1. Cs2SiSb2 (Ibam): diffusion Monte Carlo on cohesion (with LDA's fixed nodes) DMC atomization energy per atom 2.71 eV atom⁻¹
2. Ni2Ga2O5 (Pmma): r2SCAN+U formation energy -1.8 eV atom⁻¹
3. Ba4Bi2O (I4mm): r2SCAN+rVV10 formation energy -1.7 eV atom⁻¹
4. Mo2O3 (Immm): r2SCAN+U volume 13 A^3/atom